formula	space group	case	functional	remark	substitution energy [eV]
CdO	Fm-3m	F substituting for O, 1 in 16	PBEsol	-	-1.2
MgCd2S3	P63mc	In substituting for Cd (site 2 of 2), 1 in 12	r2SCAN	-	1.2
Ta6SnPb	Pm-3	Ga replacing Pb, sublattice concentration 1/4	PET-MAD-S 1.6 (machine-learned potential)	-	-1.4
pyrite palladium diselenide	-	Au replacing Pd, sublattice concentration 1/8	PBE	doubtful: it includes the strain energy of another functional's geometry	0.9
Si6CGe5	P3m1	As replacing Ge (site 1 of 5), sublattice concentration 1/15	PBEsol	doubtful: it includes the strain energy of another functional's geometry	0.3
TaVC2	R-3m	Pb substituting for Ta, 1 in 7	r2SCAN	-	8.5
LiAgTa2O6	R3	Cd replacing Ag, sublattice concentration 1/4	PET-MAD-S 1.6 (machine-learned potential)	-	-0.9
Hf2CN	P4/mmm	Cl replacing N, sublattice concentration 1/8	PBEsol	doubtful: it includes the strain energy of another functional's geometry	4.1
WMoSe4	C2/m	V substituting for Mo, 1 in 4	PBE+D3(BJ)	-	0.1
MgCuAs	P4/nmm	Ni replacing Cu, sublattice concentration 1/8	LDA	doubtful: it includes the strain energy of another functional's geometry	-0.5
ordered WGe0.75Si1.25	Cm	Mo replacing W (site 2 of 4), sublattice concentration 1/12	PET-OMAD-S (machine-learned potential)	-	-0.6
TiPdGe	P-62m	Sb substituting for Ge (next to 6 Pd and 3 Ti), 1 in 9	r2SCAN	-	0.4
HfZrN2	P-3m1	Bi substituting for Zr, 1 in 8	PBEsol	doubtful: it includes the strain energy of another functional's geometry	7.2
GaAlO3	R3	Si substituting for Al (site 2 of 2), 1 in 8	PBE	doubtful: it includes the strain energy of another functional's geometry	3.0
cubic antiperovskite Na3OCl	-	Te replacing Cl, sublattice concentration 1/8	PET-OMat-S (machine-learned potential)	-	2.3
ZrNbS3Te	P3m1	Al replacing Zr, sublattice concentration 1/4	rev-vdW-DF2	doubtful: it includes the strain energy of another functional's geometry	0.9
ordered Ge0.125Si0.875	R3	Sb replacing Ge, sublattice concentration 1/4	LDA	doubtful: it includes the strain energy of another functional's geometry	0.5
ordered ScGa0.5Al0.5O3	R3	Ge replacing Ga, sublattice concentration 1/4	revPBE	doubtful: it includes the strain energy of another functional's geometry	2.4
Si4GeC3	P-43m	Al substituting for Si, 1 in 16	PBE	-	0.3
SrCuP	P63/mmc	Se replacing P, sublattice concentration 1/8	PBE	-	-0.1
HfTi2N3	P-3m1	Se replacing N (next to 3 Hf and 3 Ti), sublattice concentration 1/12	PBE	doubtful	4.9
Li2CdPd	Fm-3m	Sb replacing Pd, sublattice concentration 1/8	revPBE	doubtful: it includes the strain energy of another functional's geometry	0.1
HfSn3S8	Cm	Bi replacing Sn (site 3 of 3), sublattice concentration 1/6	LDA	doubtful: it includes the strain energy of another functional's geometry	1.3
Pb5Sn2S4Se3	C2	P replacing S (site 1 of 4), sublattice concentration 1/8	PBEsol	-	1.3
CaCdBiF	P4/nmm	Se replacing Bi, sublattice concentration 1/8	PBEsol	-	-1.2
RuPdSi4	R-3m	Ga replacing Si (10-fold site), sublattice concentration 1/16	r2SCAN	doubtful: it includes the strain energy of another functional's geometry	0.1
antiperovskite Sr3SnO	-	P replacing Sn, sublattice concentration 1/7	r2SCAN	-	0.4
CuPt-ordered GaAs0.5Sb0.5	-	S replacing As, sublattice concentration 1/7	PBE	-	0.2
ScGaAlInO6	R3	Mg substituting for Sc, 1 in 4	r2SCAN	doubtful	4.9
Si7C	P-1	N replacing C, sublattice concentration 1/4	r2SCAN	-	-0.7
HfB2 (hafnium diboride)	P-3m1	La replacing Hf, sublattice concentration 1/18	r2SCAN	-	4.7
Li2GeO3 (lithium metagermanate)	Cmc21	Al replacing Ge, sublattice concentration 1/6	r2SCAN+rVV10	-	-0.9